Compound, Space group, Method, Mean distance from the Se site to its 2 nearest neighbours [Å]
C2N4O4Se3, C2/c, r2SCAN+D3(BJ), 1.782
monoclinic C₁₈H₁₀Cl₂O₂Se₂, "P2₁/c, no. 14", HSE06+D3, 1.887